DFT results

Q: What does PBEsol ΔSCF on HSE06 geometries give for a Ga atom (bonded to 3 O at 1.93 to 2.09 Å and 2 As at 2.58 to 2.64 Å; 0.1 Å into the GaAs from the interface) in a stack of Al₂O₃ on GaAs(001) with Ga termination (remark: atoms' shifts narrowly missed their lab check; one small model of the interface)?
A: The core-level Ga 2p binding-energy shift (relative to the mean line inside the GaAs) is 0.40 eV, the initial-state part of the Ga 2p shift (relative to the mean line inside the GaAs) is -0.39 eV and the final-state (screening) part of the Ga 2p shift (relative to the mean line inside the GaAs) is 0.79 eV.

Q: What does r2SCAN ΔSCF give for Ir on Ga's site in InGaZnO4 (P2/m) (Ga and Zn ordered in rows, charge +2, atom: Ga with 5 O at 1.86 to 2.39 Å, 3.2 Å from the defect) (remark: such values missed their lab check, which had only other elements)?
A: The core-level Ga 2p binding-energy shift (relative to the perfect crystal) is 0.87 eV, the initial-state part of the Ga 2p shift (relative to the perfect crystal) is 0.94 eV and the final-state (screening) part of the Ga 2p shift (relative to the perfect crystal) is -0.07 eV.